Calculated properties

1. Ba3SrSn2O6 (P-3m1, No. 164): DFT (PBEsol) reciprocal of the direction-averaged inverse hole effective mass 0.835 m0
2. K2Ti4O9 (C2/m, No. 12), uniaxially strained by +2.4% along [010], zero transverse strain: DFT (r2SCAN) reciprocal of the direction-averaged inverse hole effective mass 4.663 m0, strain energy Es 5.103 meV/atom, σ_uniaxial (tensile > 0) 4.975 GPa
3. ZnGa2SnO6 (R3): DFT (LDA) reciprocal of the direction-averaged inverse hole effective mass 1.939 m0
4. C3H3BrN2S3 (P21/m), -1.5% biaxial strain in the (001) plane: r2SCAN+rVV10 reciprocal of the direction-averaged inverse hole effective mass 2.309 m0
5. CO2 (P4_2/mnm, No. 136): rVV10 (remark: doubtful) reciprocal of the direction-averaged inverse hole effective mass 3.150 m0
6. Li2BaSiO4 (I-42m): PBEsol+D3(BJ) (remark: doubtful) reciprocal of the direction-averaged inverse hole effective mass 1.139 m0
7. Sr3In3Ge2TaO14 (P321, No. 150): hybrid DFT (HSE06) (remark: doubtful) reciprocal of the direction-averaged inverse hole effective mass 5.393 m0
8. Sr12Si3GeO4 (Pm), +1.5% uniaxial strain along [001]: DFT (r2SCAN) reciprocal of the direction-averaged inverse hole effective mass 0.201 m0, strain energy Es 1.222 meV/atom, σ_uniaxial (tensile > 0) 1.061 GPa
9. alpha-CuGaO2, [1-100], [0001] shear strain component = +1.12%: SOGGA11 (remark: doubtful) reciprocal of the direction-averaged inverse hole effective mass 0.990 m0
10. C18H16O4S2 (P2_1/c, No. 14): r2SCAN+D3(BJ) (remark: doubtful) reciprocal of the direction-averaged inverse hole effective mass 4.389 m0
11. CsOsF6 (R-3m, No. 166), uniaxially strained by +0.5% along [1-100]: DFT (PBEsol) (remark: doubtful) reciprocal of the direction-averaged inverse hole effective mass 8.967 m0
12. Rb2Ag2ZrSe4 (C222): DFT (PBEsol) reciprocal of the direction-averaged inverse hole effective mass 0.950 m0, median photon energy hν for optical transitions 4.713 eV
13. AlInTeS5 (P1, No. 1): DFT (r2SCAN) (remark: doubtful) reciprocal of the direction-averaged inverse hole effective mass 1.601 m0
14. C5H8F4N2O (C2/c, No. 15), biaxially strained by +0.75% in the (001) plane: rVV10 (remark: doubtful) reciprocal of the direction-averaged inverse hole effective mass 9.248 m0
15. PdO2F2 (P-1): DFT (LDA) reciprocal of the direction-averaged inverse hole effective mass 3.295 m0
16. α-KrF2 (I4/mmm), at 1.5 GPa: r2SCAN+D3(BJ) (remark: doubtful) reciprocal of the direction-averaged inverse hole effective mass 2.710 m0